DFT results

PET-OMat-S (machine-learned potential) gives In4AlAsN2Sb2 (Cm) a Voigt–Reuss–Hill shear modulus of 25.76 GPa, a Hill Young's modulus E_H of 67.69 GPa, a highest Γ-point phonon frequency of the simulation cell of 633.9 cm-1, a Poisson's ratio (Voigt–Reuss–Hill average) of 0.314, a speed of sound (longitudinal, polycrystalline) of 4.048 km s⁻¹ and a polycrystalline transverse sound velocity of 2.109 km s⁻¹.

GGA-PBEsol predicts that SrSn2As2 (R-3m) has a Voigt–Reuss–Hill shear modulus of 31.36 GPa, a Hill Young's modulus E_H of 77.12 GPa, a C11 of 99.14 GPa, a C12 of 30.05 GPa, a C13 of 29.56 GPa and a C33 of 61.63 GPa.

MACE-MPA-0 (machine-learned potential) predicts that HfTiMoAu (P4mm) has a Voigt–Reuss–Hill shear modulus of 56.55 GPa, a Hill Young's modulus E_H of 150.0 GPa, a C11 of 254.1 GPa, a C12 of 104.2 GPa, a C13 of 108.6 GPa and a C33 of 170.5 GPa.

MACE-MPA-0 (machine-learned potential) gives CsGaSe2 (C2/c) a Voigt–Reuss–Hill shear modulus of 5.56 GPa, a Hill Young's modulus E_H of 14.57 GPa, a Poisson's ratio (Voigt–Reuss–Hill average) of 0.310, a speed of sound (longitudinal, polycrystalline) of 2.225 km s⁻¹, a polycrystalline transverse sound velocity of 1.168 km s⁻¹ and a θ_D from elastic constants of 117.0 K.

MACE-MPA-0 (machine-learned potential) predicts that Cd3Be2S4Se (R3m) has a Voigt–Reuss–Hill shear modulus of 16.53 GPa, a Hill Young's modulus E_H of 45.34 GPa, a C11 of 76.97 GPa, a C12 of 44.31 GPa, a C13 of 41.54 GPa and a C33 of 133.8 GPa.

MACE-MPA-0 (machine-learned potential) predicts that Zr3NbPd2 (P4/mmm) has a Voigt–Reuss–Hill shear modulus of 24.56 GPa, a Hill Young's modulus E_H of 69.00 GPa, a C11 of 153.7 GPa, a C12 of 124.0 GPa, a C13 of 103.8 GPa and a C33 of 132.3 GPa.

PET-OMAD-S (machine-learned potential) predicts that K4CdP2 (R-3m) has a Voigt–Reuss–Hill shear modulus of 7.82 GPa, a Hill Young's modulus E_H of 20.24 GPa, a C11 of 29.06 GPa, a C12 of 9.84 GPa, a C13 of 7.82 GPa and a C33 of 39.38 GPa.

MACE-MPA-0 (machine-learned potential) gives Ca2Pd3Zn (R-3m) a Voigt–Reuss–Hill shear modulus of 32.35 GPa, a Hill Young's modulus E_H of 84.71 GPa, a C11 of 127.7 GPa, a C12 of 44.78 GPa, a C13 of 46.67 GPa and a C33 of 135.0 GPa.